DFT results

We ran LAK on r2SCAN geometries on an O atom (bonded to 3 Ga; to 1 In and 3 Ga without the defect; 2.54 Å from the defect) at an O vacancy (charge +2; the missing O was bonded to 2 Ga and 1 Zn; nearest metals Ga at 1.8 Å, Zn at 2.0 Å, Ga at 2.1 Å, Ga at 3.3 Å and Ga at 3.7 Å) in low-density a-InGaZnO4 model with ρ = 5.53 g·cm⁻³ (remark: such values missed their lab check; a learned potential made the glass; the sign means little, as η is near 1) and found that its ¹⁷O quadrupolar coupling constant C_Q is -4.75 MHz. When H2O adsorbed on a full inhibitor layer of trimethoxy(propyl)silane (bound by Si(nPr)(OMe)3 + H* → SiC5H13O2* + CH4O; 2.8 per nm²) on amorphous SiO2 with 4.1 OH per nm² (1.45 nm² cell) is calculated with ωB97M-V//r2SCAN+rVV10 (remark: r2SCAN+rVV10 missed its lab check on layers' densities and losses; one patch of a glass that a learned potential made; the slab has a lower form), the molecular adsorption energy, E(surface + molecule) − E(surface) − E(molecule) is -0.42 eV. We ran PBEsol on a carbon-on-silicon substitution (C_{Si}) in β-silicon nitride (charge state -2, C relaxed off-center) and found that its closest C···Si contact distance among Si atoms adjacent to C or to its site before relaxation is 1.97 angstrom, its C–Si stretching force constant for the nearest Si among the neighbors of C and of its initial site is 7.9 eV/Å², its C–N distance (4th nearest N among the neighbors of C and of its original site) is 2.80 angstrom and its radial force constant for the 4th shortest C–N contact (counting N atoms neighbouring C or its unrelaxed site) is -0.1 eV/Å². When a surface Ru atom (bonded to 9 Ru, and to Mo of the adsorbate; level with the adsorbate-free surface's top heavy atom) beside the adsorbed product of the step MoCl5 → MoCl4* + Cl* on clean Ru(0001) (surface coverage 0.99 nm⁻²) is calculated with PBEsol ΔSCF on r2SCAN+rVV10 geometries (remark: its lab check passed, but had no case like this; the product may have lower forms), the EB(Ru 3d5/2) (EF = 0, calibrated to one experimental line) is 279.96 eV and the ΔBE(Ru 3d5/2) vs. the substrate peak is -0.03 eV. We ran r2SCAN+rVV10 on RuCp2 adsorbed on bare monoclinic WO3(001) (coverage 0.92 per nm², intact) (remark: not checked against measurements; the gap nearly closes, so it's sensitive to the cell and method) and found that its adsorption energy E_ads (negative = exothermic) is -0.88 eV. When the reaction [C2H5O]* + HfCl4 → Cl* + [C2H5O]HfCl3 at a full inhibitor layer of ethanol (bound by EtOH → C2H5O* + ½ H2; 5.9 per nm²) on clean Mo(110) (1.54 nm² supercell) is calculated with r2SCAN+rVV10, the Hf–O distance between the reacting atoms in the transition state is 1.89 angstrom, the Hf–Cl distance between the reacting atoms in the transition state is 3.03 angstrom and the Cl–Mo distance between the reacting atoms in the transition state is 2.79 angstrom. We ran r2SCAN+rVV10 on a single selenium atom on an unsupported h-BN monolayer missing one nitrogen atom (the relaxed defect's two sides differ, and one is called the upper, where it lands from above) and found that its height above the sheet's mid-plane is 1.59 Å, its q_Bader(Se) is -0.93 e, its magnetic moment in the PAW sphere of Se is 0.07 μB, its shortest distance between the guest Se and the B atoms of the sheet is 2.06 angstrom, its maximum atomic displacement in the sheet is 0.86 angstrom and its net spin magnetisation is 1 Bohr magnetons. When the removal of one surface atom as SiBr2(g) on Br-exchanged Si(100)-(2×1):H (one H per dimer atom) with 5.1 H per nm² converted to Br (1.18 nm² surface cell) is calculated with HSE06//r2SCAN+rVV10 (remark: not checked against measurements; an upper bound), the energy required for removal at the least strongly held site found, any ligands being taken from the surface is 5.25 eV. When C on Si's site next to a vacancy of Si in 4H-SiC in P63mc (4H polytype, charge -1, spin 3/2, on the hexagonal site of Si and the quasi-cubic site of Si, about Cs symmetry, nucleus: C with 3 Si at 1.82 to 1.84 Å, 3.41 Å from the atom with the most spin, mean of 2 alike) is calculated with r2SCAN on HSE06 geometries (remark: in a test radical the isotropic part was over 25% off the all-electron value), the carbon-13 contact hyperfine coupling is 54.3 MHz and the b(¹³C) (where A∥ = a + 2b) is 16.9 MHz. We ran r2SCAN+rVV10 on a full inhibitor layer of ethanethiol (bound by EtSH + OH* → C2H5S* + H2O) on non-crystalline HfO2 with 6.7 surface OH groups per square nanometer (supercell area 1.19 nm², surface density 3.3 molecules per nm²) (remark: this method missed its lab check on layers' densities and losses; one patch of a glass that a learned potential made) and found that its average energy change of the reaction per molecule is 0.04 eV and its reaction energy for reinstating the most weakly bound molecule in the layer is 0.23 eV.